DFT results

rhombohedral TiNbCN in R3m, No. 160 by PW91 -> energy of formation -1.26 eV per atom
cubic Ti3InN4 in Pm-3m, No. 221 by LDA -> volume 9.9 Å³ per atom
monoclinic ordered Mg1.5Zn1.5Al2N4 in C2, No. 5, under uniaxial strain of -1.5% in the [010] direction by r2SCAN -> mean electron mass 0.25 electron masses
triclinic SnGeSb2Te5 in P1, No. 1, P1-ordered, unlike-pair fraction 56% by PBEsol -> calculated band gap 0.00 eV